Calculated properties

We ran DFT (r2SCAN) on YSc(BO3)2 [R-3] and found that its mean atoms-in-molecules (AIM) basin volume for Y is 12.5 Å^3, its mean atoms-in-molecules (AIM) basin volume for Sc is 8.4 Å^3, its mean atoms-in-molecules (AIM) basin volume for B is 1.5 Å^3 and its mean atoms-in-molecules (AIM) basin volume for O is 14.2 Å^3. When C₁₈H₂₆CuN₄O₄S₂ [#2] is calculated with r²SCAN+rVV10, the mean atoms-in-molecules (AIM) basin volume for N is 12.4 Å^3, the mean atoms-in-molecules (AIM) basin volume for H is 6.1 Å^3, the mean atoms-in-molecules (AIM) basin volume for Cu is 10.3 Å^3, the mean atoms-in-molecules (AIM) basin volume for C is 10.0 Å^3, the mean atoms-in-molecules (AIM) basin volume for O is 16.8 Å^3 and the mean atoms-in-molecules (AIM) basin volume for S is 5.3 Å^3. When LiGdYbS3 [C2/m] is calculated with DFT (r2SCAN), the mean atoms-in-molecules (AIM) basin volume for Li is 3.6 Å^3, the mean atoms-in-molecules (AIM) basin volume for Gd is 16.3 Å^3, the mean atoms-in-molecules (AIM) basin volume for Yb is 16.4 Å^3 and the mean atoms-in-molecules (AIM) basin volume for S is 29.7 Å^3. We ran DFT (r2SCAN) on CaLaO(BO3) [Pnma] and found that its mean atoms-in-molecules (AIM) basin volume for Ca is 12.8 Å^3, its mean atoms-in-molecules (AIM) basin volume for La is 18.5 Å^3, its mean atoms-in-molecules (AIM) basin volume for B is 1.8 Å^3 and its mean atoms-in-molecules (AIM) basin volume for O is 16.9 Å^3. We ran DFT (r2SCAN) on Pd6Au2In [C2/m] and found that its mean atoms-in-molecules (AIM) basin volume for Pd is 15.6 Å^3, its mean atoms-in-molecules (AIM) basin volume for Au is 17.8 Å^3 and its mean atoms-in-molecules (AIM) basin volume for In is 14.3 Å^3. When Zn₄AuAg₅ [#12] is calculated with DFT (r2SCAN), the mean atoms-in-molecules (AIM) basin volume for Ag is 18.4 Å^3, the mean atoms-in-molecules (AIM) basin volume for Au is 19.9 Å^3 and the mean atoms-in-molecules (AIM) basin volume for Zn is 13.7 Å^3. We ran DFT (r2SCAN) on PtRuNi₂ [#123] and found that its mean atoms-in-molecules (AIM) basin volume for Ni is 10.0 Å^3, its mean atoms-in-molecules (AIM) basin volume for Ru is 13.9 Å^3 and its mean atoms-in-molecules (AIM) basin volume for Pt is 15.9 Å^3. When Fe₂Tl₃Se₄ [#12] is calculated with r²SCAN+rVV10, the mean atoms-in-molecules (AIM) basin volume for Tl is 31.1 Å^3, the mean atoms-in-molecules (AIM) basin volume for Fe is 12.9 Å^3 and the mean atoms-in-molecules (AIM) basin volume for Se is 30.7 Å^3. We ran DFT (r2SCAN) on Sn₃CuY [#57] and found that its mean atoms-in-molecules (AIM) basin volume for Y is 16.6 Å^3, its mean atoms-in-molecules (AIM) basin volume for Cu is 15.6 Å^3 and its mean atoms-in-molecules (AIM) basin volume for Sn is 27.9 Å^3. When TmCa₃Sb₃ [#9] is calculated with r²SCAN+rVV10, the mean atoms-in-molecules (AIM) basin volume for Ca is 15.0 Å^3, the mean atoms-in-molecules (AIM) basin volume for Tm is 18.2 Å^3 and the mean atoms-in-molecules (AIM) basin volume for Sb is 46.4 Å^3. When Ga₂Zn₄Ag₅ [#12] is calculated with DFT (r2SCAN), the mean atoms-in-molecules (AIM) basin volume for Ag is 17.6 Å^3, the mean atoms-in-molecules (AIM) basin volume for Zn is 13.8 Å^3 and the mean atoms-in-molecules (AIM) basin volume for Ga is 16.0 Å^3. When GaIn₂Au₄Sr₂ [#139] is calculated with DFT (r2SCAN), the mean atoms-in-molecules (AIM) basin volume for Sr is 19.1 Å^3, the mean atoms-in-molecules (AIM) basin volume for Au is 29.2 Å^3, the mean atoms-in-molecules (AIM) basin volume for In is 23.6 Å^3 and the mean atoms-in-molecules (AIM) basin volume for Ga is 15.4 Å^3. When Pd₈Te [#139] is calculated with DFT (r2SCAN), the mean atoms-in-molecules (AIM) basin volume for Pd is 15.3 Å^3 and the mean atoms-in-molecules (AIM) basin volume for Te is 17.9 Å^3. When VNaSi₂O₆ [#15] is calculated with r²SCAN+U, the mean atoms-in-molecules (AIM) basin volume for Na is 7.8 Å^3, the mean atoms-in-molecules (AIM) basin volume for V is 8.0 Å^3, the mean atoms-in-molecules (AIM) basin volume for Si is 2.8 Å^3 and the mean atoms-in-molecules (AIM) basin volume for O is 14.3 Å^3. When C₁₂H₁₂CoN₈ [#14] is calculated with r²SCAN+rVV10, the mean atoms-in-molecules (AIM) basin volume for Co is 9.3 Å^3, the mean atoms-in-molecules (AIM) basin volume for C is 10.5 Å^3, the mean atoms-in-molecules (AIM) basin volume for N is 13.0 Å^3 and the mean atoms-in-molecules (AIM) basin volume for H is 4.9 Å^3. When Zn₂TiSc [#123] is calculated with DFT (r2SCAN), the mean atoms-in-molecules (AIM) basin volume for Sc is 12.1 Å^3, the mean atoms-in-molecules (AIM) basin volume for Ti is 12.8 Å^3 and the mean atoms-in-molecules (AIM) basin volume for Zn is 21.3 Å^3. When C12H16Br4CuN2 [P-1] is calculated with r²SCAN+rVV10, the mean atoms-in-molecules (AIM) basin volume for N is 14.0 Å^3, the mean atoms-in-molecules (AIM) basin volume for H is 5.9 Å^3, the mean atoms-in-molecules (AIM) basin volume for Cu is 13.9 Å^3, the mean atoms-in-molecules (AIM) basin volume for C is 10.4 Å^3 and the mean atoms-in-molecules (AIM) basin volume for Br is 39.5 Å^3. When PuCaCs₂Br₆ [#225] is calculated with r²SCAN+U, the mean atoms-in-molecules (AIM) basin volume for Cs is 44.2 Å^3, the mean atoms-in-molecules (AIM) basin volume for Ca is 13.4 Å^3, the mean atoms-in-molecules (AIM) basin volume for Pu is 24.3 Å^3 and the mean atoms-in-molecules (AIM) basin volume for Br is 44.1 Å^3. We ran DFT (r2SCAN) on SnNi₄Sr₂Sb₃ [#115] and found that its mean atoms-in-molecules (AIM) basin volume for Sr is 18.3 Å^3, its mean atoms-in-molecules (AIM) basin volume for Ni is 16.4 Å^3, its mean atoms-in-molecules (AIM) basin volume for Sn is 23.2 Å^3 and its mean atoms-in-molecules (AIM) basin volume for Sb is 26.6 Å^3. We ran DFT (r2SCAN) on Sr3La3Au4 [Amm2] and found that its mean atoms-in-molecules (AIM) basin volume for Sr is 25.2 Å^3, its mean atoms-in-molecules (AIM) basin volume for La is 27.1 Å^3 and its mean atoms-in-molecules (AIM) basin volume for Au is 38.0 Å^3. When Sc14ZrAl [Amm2] is calculated with DFT (r2SCAN), the mean atoms-in-molecules (AIM) basin volume for Sc is 21.1 Å^3, the mean atoms-in-molecules (AIM) basin volume for Zr is 47.1 Å^3 and the mean atoms-in-molecules (AIM) basin volume for Al is 37.0 Å^3. When Ga₂InMg₈ [#2] is calculated with DFT (r2SCAN), the mean atoms-in-molecules (AIM) basin volume for Mg is 11.5 Å^3, the mean atoms-in-molecules (AIM) basin volume for In is 47.4 Å^3 and the mean atoms-in-molecules (AIM) basin volume for Ga is 45.8 Å^3. We ran r²SCAN+rVV10 on SiP [#12] and found that its mean atoms-in-molecules (AIM) basin volume for Si is 11.4 Å^3 and its mean atoms-in-molecules (AIM) basin volume for P is 30.0 Å^3. When BiCu₄Ba₂Sb₃ [#115] is calculated with DFT (r2SCAN), the mean atoms-in-molecules (AIM) basin volume for Ba is 26.3 Å^3, the mean atoms-in-molecules (AIM) basin volume for Cu is 16.9 Å^3, the mean atoms-in-molecules (AIM) basin volume for Bi is 29.5 Å^3 and the mean atoms-in-molecules (AIM) basin volume for Sb is 30.5 Å^3.